1. alumotantite (aluminum tantalate), for T = 300 K: r2SCAN median velocity of phonons carrying heat along the worst-conducting direction 2.4 km s⁻¹, median lifetime of the phonons responsible for heat conduction along the hardest heat-flow direction 15 ps
2. NiBSe3 (C2/m), at 600 K: r2SCAN+rVV10 median speed of heat-carrying phonons along the highest-κ direction 2.8 km s⁻¹, median relaxation time τ of the heat carriers in the direction of maximum thermal conductivity 24 ps
3. ErISe (Pmmn, orthorhombic), for T = 600 K: r2SCAN+rVV10 median speed of heat-carrying phonons along the highest-κ direction 1.3 km s⁻¹, median relaxation time τ of the heat carriers in the direction of maximum thermal conductivity 5.3 ps
4. F4MgRbTl (I4mm, tetragonal), for T = 300 K: r2SCAN median velocity of phonons carrying heat along the worst-conducting direction 1.2 km s⁻¹, median lifetime of the phonons responsible for heat conduction along the hardest heat-flow direction 11 ps